DFT results

At the r²SCAN+U level, MnSiF$_6$ [R$\bar{3}$, #148] shows a shear modulus μ of 29 GPa and an elastic modulus of 63 GPa.
At the r2SCAN level, Ca$_4$PtCu$_3$ [Pmm2, #25] shows a shear modulus μ of 24 GPa and an elastic modulus of 60 GPa.
At the r2SCAN level, LuScO$_2$ [R$\bar{3}$m, #166] shows a shear modulus μ of 60 GPa and an elastic modulus of 157 GPa.
According to r2SCAN, LaCo$_3$Si$_2$ [Imma, #74] has a shear modulus μ of 100 GPa and an elastic modulus of 249 GPa.
At the r²SCAN+rVV10 level, Cs$_4$TlBi$_3$ [P2$_1$/c, #14] shows a shear modulus μ of 6 GPa and an elastic modulus of 16 GPa.
According to r2SCAN, CsLiSe [P4/nmm] has a shear modulus μ of 13 GPa and an elastic modulus of 32 GPa.
At the r²SCAN+rVV10 level, Cs$_3$SbSe$_3$ [P2$_1$3, #198] shows a shear modulus μ of 6 GPa and an elastic modulus of 15 GPa.
At the r²SCAN+rVV10 level, Suzuki phase Na$_6$CdCl$_8$ shows a shear modulus μ of 15 GPa and an elastic modulus of 38 GPa.